Q: What does PBEsol on r2SCAN+rVV10 geometries give for a freestanding (110)-oriented monoclinic HfO$_2$ (P21/c) thin film with a thickness of 8 cation layers (surface loading of 3 NH$_3$ for every 38 Å² of each face) (remark: not checked against measurements; some molecules are loosely bound and turn easily; sensitive to the arrangement of H)?
A: The absolute difference in E$_{vac}$ between the top and bottom surfaces is 0.01 eV.

Q: What does r2SCAN give for a free-standing (10$\bar{1}$0) nanofilm (thickness 0.7 nm) of Ru (P6$_3$/mmc) (atomic layers: 6, termination: Ru on both faces, cut 0.78 Å above the adjacent layer, top-face adsorbate: ordered O, 8.7 at./nm²) (remark: magnetic here, unlike the bulk, perhaps spuriously; functionals differ widely on its moments)?
A: The density of states at the Fermi energy per conductor atom is 1.09 states/(eV atom).

Q: What does CCSD(T)//ωB97X-D3(BJ) give for VO(OH)$_2$ → V(OH)$_2$ + O (gas phase) (remark: not checked against measurements; some of this molecule's thresholds have a large triples correction)?
A: The bond cleavage energy at 0 K is 6.26 eV.

Q: What does RPBE//rev-vdW-DF2 give for the reaction Ni(CH2CHCH2)(Cp)* → Ni(CH2CHCH2)* + (Cp)* on Al/Ni-terminated NiAl(110) precovered with 12.8 Al per nm² (simulation cell of 0.94 nm² in the surface plane) (remark: the surface itself rearranges; DFT didn't follow the whole path)?
A: The activation energy of the reverse reaction from the separately adsorbed products is 2.89 eV.

Q: What does HSE06 on r2SCAN geometries give for an O atom (bonded to 2 In, 1 Ga and 1 Zn; 2.81 Å from the defect) at interstitial H (charge -1; as H on metal; nearest metals Ga at 1.6 Å, In at 2.9 Å, Zn at 2.9 Å, In at 3.1 Å and Zn at 3.1 Å) in InGaZnO$_4$ in a low-density amorphous state at 4.75 g/cm³ (remark: such values missed their lab check; a learned potential made the glass; the structure isn't a minimum in HSE06; usually not the lowest form at this charge; includes a lasting rearrangement of the glass; the sign means little, as η is near 1)?
A: The C_Q (e²qQ/h) of ¹⁷O is -2.88 MHz.

Q: What does r2SCAN+rVV10 give for a free-standing (111) slab of polar orthorhombic (Pca21) Hf$_{0.5}$Zr$_{0.5}$O$_2$ with 4 cation layers ([001] polar axis, Hf and Zr on alternating atomic planes, coverage per 45 Å² of 1 OH⁻ (positive face) and 1 H⁺ (negative face)) (remark: not checked against measurements)?
A: The ⟨M–O⟩ bond length of 2-coordinated O at the negative polar (P⁻) termination is 2.00 angstrom, the mean net atomic charge from Bader analysis for oxygen bonded to 2 cations on the face at the negative end of the polarisation is -1.27 e, the ⟨M–O⟩ bond length of 3-coordinated O at the negative polar (P⁻) termination is 2.15 angstrom, the mean net atomic charge from Bader analysis for oxygen bonded to 3 cations on the face at the negative end of the polarisation is -1.34 e, the ⟨M–O⟩ bond length of 4-coordinated O at the negative polar (P⁻) termination is 2.18 angstrom and the mean net atomic charge from Bader analysis for oxygen bonded to 4 cations on the face at the negative end of the polarisation is -1.33 e.

Task: estimate the harmonic transition-state theory on RPBE//rev-vdW-DF2 result for the reaction Ru(acac)2* → Ru(CH3C(O)CC(CH3)O)(acac)* + H* on Ru/Si-terminated CsCl-type RuSi(110) (acac: acetylacetonate).
Answer: log10(k$_f$/s⁻¹) at 200 °C -8.5, log10(k$_f$/s⁻¹) at 300 °C -4.8, log10(k$_f$/s⁻¹) at 400 °C -2.2 and log10 of the reverse reaction rate per site in s⁻¹ at unit coverages and 300 °C -0.5

Q: What does r2SCAN give for Si$_2$W (I4/mmm) (C11b lattice, tensile axis [100], 8 GPa isotropic pressure maintained, all other σ$_{ij}$ relaxed, σ and ε taken from the pressurized state) (remark: past the first instability in r2SCAN)?
A: The interatomic distance for the most elongated Si–Si neighbor pair under 15% tensile strain is 2.716 angstrom, the interatomic distance for the most elongated Si–Si neighbor pair under 16.2% tensile strain is 2.726 angstrom and the interatomic distance for the most elongated Si–Si neighbor pair under 17.5% tensile strain is 2.733 angstrom.